- a-SiO₂ with 4.1 surface OH sites per nm², band of the antisymmetric C-H stretch of CH3 bonded to C (4 modes per cell) at the reacting site before the step O-H* + (O)2Hf(NEtMe)2* → (O)3Hf(NEtMe)* + HNEtMe (earlier: Hf(NEtMe)4 binds at O-H and loses NEtMe as HNEtMe, then the grafted group loses NEtMe as HNEtMe to another O-H), cell covering 1.5 square nanometres: GGA-PBEsol (remark: not checked against measurements; one small patch, and a learned potential made the glass; rough, from few k-points) IR intensity per cell summed over both in-plane directions 28 km/mol